Ni2RhAl3 (P4/mmm) by r²SCAN => volume 12.3 Å3/atom
PbZrSr2O6 (P4/mmm, tetragonal) by LDA => volume 14.3 Å3/atom